Simulation summary

RPBE//rev-vdW-DF2 gives the surface reaction cyclo[CH2CH2CH2CH2CH](ads) → cyclo[CH2CH2CH2CHCH](ads) + H(ads) on Co(0001) (remark: not checked against measurements) a reaction energy with each species adsorbed separately of -0.30 eV. r2SCAN+rVV10//rev-vdW-DF2 gives breakdown of Ni(PF3)4 already adsorbed on Ni/Si-terminated NiSi(111) into Ni(PF3)3* and PF3* (remark: this method puts whole depositions too far uphill) a reaction energy with each species adsorbed separately of -1.38 eV. r2SCAN+rVV10//rev-vdW-DF2 gives the reaction N2H4* + Br* → NH2NH* + HBr* on Mo(110) precovered with 3.6 Br per nm² (1.12 nm² cell) (remark: not checked against measurements) a reaction energy with each species adsorbed separately of 1.44 eV. optB88-vdW//r2SCAN+rVV10 predicts that the reaction Si-H* + AsH3 → Si-AsH2* + H2 on H/Si0.5Ge0.5(100)-(2×1) (two H per dimer, one on each atom) (slab cell with a surface area of 1.22 nm²) (remark: not checked against measurements; one random arrangement of the alloy) has a ΔE_rxn (separated reactants → adsorbed products) of -0.52 eV, a reaction energy from the separated reactants to the separated products of -0.48 eV and a desorption energy of the gaseous by-product of 0.04 eV.